Calculated properties

rhombohedral CuSc$_{5}$Se$_{6}$S$_{2}$ (space group R3m); LDA (remark: doubtful: it includes the strain energy of another functional's geometry); energy of mixing from Sc5CuS8 and Sc5CuSe8 in the F-43m structure 1.913 meV/atom